* CoNi3Si4 (space group Pm), Al atom occupying a Ni lattice site (Al_Ni) (site 2 of 3), under +2% of biaxial strain in the (100) plane (on the ordered crystal's own axes), 16.7% Al: r²SCAN density of states N(E) averaged over approximately EF ± 0.4 eV 0.308 states/eV per atom
* HfO2 (100) surface (space group Pca21), 5.2 Å film: GGA-PBE IP 7.43 eV
* YSc3InN5 (110) surface (space group I4mm), 4.6 Å film: GGA-PBE IP 3.24 eV
* PdNiGaAl (space group P4mm), (110) surface, 6.2 Å film: GGA-PBE vacuum work function 4.60 eV
* AlFe2Si (110) surface (space group Fm-3m), 3.9 Å film: GGA-PBE (remark: doubtful) vacuum work function 4.84 eV
* CuO, sheet: GGA-PBE (remark: doubtful: the average over energy may be far from the value at the Fermi level itself, and can even change the other way) density of states N(E) averaged over approximately EF ± 0.4 eV 0.435 states/eV per atom
* Ga2Al2N3As (space group P3m1), Hg atom occupying an Al lattice site (Hg_Al) (next to 4 N), 1 in 8: LAK (remark: doubtful: it includes the strain energy of another functional's geometry) substitution energy 4.21 eV
* FePd (space group R-3m): MEAM (force field) V/N 13.7 A^3/atom
* Ga2Al2SiO8 (space group C2/m), neutral O vacancy (next to 1 Al and 3 Ga), 39-atom cell: GGA-PBEsol average nearest-neighbor outward relaxation at the defect site -0.060 Å, largest host-atom relaxation distance 0.189 Å
* ordered Sn0.5Ge0.5O2 (space group P21/c): GGA-PBEsol computed bandgap 0.69 eV
* zinc-blende Si0.5Ge0.5 (space group F-43m): DFT-LDA longitudinal sound speed in the polycrystalline material 6.441 km s⁻¹, vt (polycrystal) 3.906 km s⁻¹, Debye temperature from elastic wave velocities 468.9 K
* ordered In1.5Ga0.5O3 (space group R3): GW (G₀W₀@PBE) computed bandgap 2.58 eV
* MnSb (space group P63/mmc): GGA-PBEsol net magnetic moment μ 1.43 μB/atom [experiment: saturation moment per atom = 1.76 μB (NiAs type)]
* rutile MgF2 (101) surface (space group P42/mnm), 7.7 Å film: GGA-PBE IP 8.32 eV
* Ga3B2As5 (space group Cm), neutral B-on-As antisite (site 4 of 5), 30-atom cell, from the pure elements: r²SCAN+D3(BJ) (remark: doubtful: it includes the strain energy of another functional's geometry) defect formation enthalpy ΔHf 3.53 eV
* GeBi2Sb2Te7 (space group P3m1), In atom occupying a Sb lattice site (In_Sb) (site 1 of 2), 1 in 6: r²SCAN (remark: doubtful: it includes the strain energy of another functional's geometry) substitution energy -0.58 eV
* Fe3CoNi4B4 (space group Amm2): PET-OMat-S (machine-learned potential) B0 234 GPa
* Si5CGe4 (space group Imm2): GGA-PBEsol E_f 0.13 eV/atom
* FeCrSi2 (001) surface (space group P21), 4.5 Å film: GGA-PBEsol computed bandgap 0.00 eV
* Janus SnSSe (space group P3m1), sheet, 2 layers: PBE+D3(BJ) average nearest-neighbor distance 2.642 Å, distance between the outermost atomic planes 9.002 Å, mean spacing of neighbouring layers 5.922 Å
* LiBiBr4 (space group C2/m), sheet, 1 layer: PBE+D3(BJ) IP 6.98 eV
* Ge2N2O (space group Cmc21), (110) surface, 9.8 Å film: HSE06@PBE IP 7.52 eV
* SiGe3 (space group Imm2), (010) surface, 6.5 Å film, hydrogen-capped: DFT-LDA IP 4.57 eV
* ordered In0.5Ga0.25Al0.25N (space group P3m1), neutral Ga vacancy (V_Ga), 32-atom cell, from the pure elements: SevenNet-l3i5+D3(BJ) (machine-learned potential) defect formation enthalpy ΔHf 7.65 eV
* BaTl2 (10-11) surface (space group P63/mmc), 8.0 Å film: GGA-PBEsol average nearest-neighbor distance 3.227 Å, slab thickness d between the centres of the outermost atoms 6.507 Å, minimum atomic pair distance r_min 3.061 Å
* GaAs: HSE06@PBE computed bandgap 0.77 eV [experiment: band gap = 1.4 eV (300 K)]
* AlAs (space group Pa-3): GGA-PBEsol length of lattice vector a 6.950 Å
* HfSnSe4 (space group P2/m), S atom occupying a Se lattice site (S_Se) (next to 2 Hf and 1 Sn), 1 in 16: PBE+D3(BJ) substitution energy -0.42 eV
* ordered PbS0.5Se0.5 (100) surface (space group Pmn21), 8.6 Å film: GGA-PBEsol average nearest-neighbor distance 2.781 Å, slab thickness d between the centres of the outermost atoms 6.434 Å, minimum atomic pair distance r_min 2.727 Å
* ordered TiPtGe0.5Si0.5 (space group P-4m2), neutral Ti vacancy (V_Ti) (site 1 of 2), under -0.75% of biaxial strain in the (001) plane, 48-atom cell: HSE (remark: doubtful) total spin moment ms of the cell 2 μ_B
* TaW (010) surface (space group Cmmm), 6.9 Å film: r²SCAN vacuum work function 4.92 eV
* Li3In (space group Fm-3m), (110) surface, 9.4 Å film: WC (remark: doubtful) density of states N(E) averaged over approximately EF ± 0.2 eV 0.449 states/eV per atom